Calculations on CaSb₂S₃O in Cm, no. 8 (at the lattice parameters of CaIn₂S₃O) with vdW-DF2 yield a calculated smallest direct gap of 0.890 eV. With PET-OMAD-S+D3(BJ) (machine-learned potential), we obtain for Hg₃Zn₂Te₅ in I4̄m2, no. 119 (ε_[001] = +1.2%, uniaxial) an energy relative to the unstrained cell of 0.323 meV/atom and a uniaxial stress, positive in tension of 0.275 GPa. Calculations on Ba₂SrZn in P4/mmm, no. 123 with optB88-vdW yield a density of states within about 0.2 eV of the Fermi level of 1.010 states/eV per atom, a mean Fermi velocity of 3.263 10⁵ m/s, a Drude plasma energy (mean over directions) of 2.954 eV, a Drude plasma energy (in the basal plane) of 2.954 eV, a Drude plasma energy (along c) of 2.953 eV and a resistivity times mean free path, ρλ (mean over directions) of 22.70 10⁻¹⁶ Ω m². Experiment gives Mn4N (Pm-3m) at ambient pressure a saturation moment per atom of 0.2 μB. Calculations on antiperovskite Mn₄N (at a pressure of 3 GPa) with GGA-PBEsol yield a net magnetic moment of 0.32 μB per atom. Calculations on NaLiCuPS4 in I-4 (-0.8% biaxial strain in the (001) plane) with r2SCAN+D3(BJ) (remark: without LO-TO splitting) yield a highest zone-center phonon frequency of 533 cm⁻¹. With MACE-MPA-0 (machine-learned potential), we obtain for CuInSn in P2₁/m, no. 11 a volume of 22.5 Å³ per atom. Calculations on TiCo₅S₆ in P3̄1m, no. 162 with GGA-PBEsol yield a formation energy of -0.59 eV per atom. Calculations on RbTaAs₂ in I4̄2d, no. 122 with PET-MAD-S 1.6 (machine-learned potential) (remark: without LO-TO splitting) yield a highest zone-center phonon frequency of 344 cm⁻¹. Calculations on CN in Pnnm, no. 58 (-3% (010) biaxial strain) with WC yield a calculated smallest direct gap of 4.969 eV. With r2SCAN+D3(BJ), we obtain for Nb₂S in P4/nmm, no. 129 a density of states within about 0.2 eV of the Fermi level of 0.613 states/eV per atom. Calculations on Al₂PAs in P3m1, no. 156 (-1.2% (0001) biaxial strain) with r²SCAN yield a lowest optical phonon at the zone centre (negative if imaginary) of 93.30 cm⁻¹, a mean lattice thermal conductivity at 300 K of 63.14 W/(m K), a lattice thermal conductivity across the c axis at 300 K of 69.89 W/(m K), a lattice thermal conductivity along the c axis at 300 K of 49.66 W/(m K) and a mean lattice thermal conductivity at 300 K with a single isotope of each element of 63.14 W/(m K). With HSE, we obtain for NaIrSe₂ in R3̄m, no. 166 a mean electron effective mass of 0.30 electron masses.